Computed values

compound; symmetry; case; theory; E(ε) − E(0) [meV/atom]; ⟨σ∥⟩ (tension positive) [GPa]
ordered BeSnP1.5As0.5; C2, No. 5; +2.4% biaxial strain in (001), no Poisson relaxation; DFT (PBEsol); 12.48; 3.948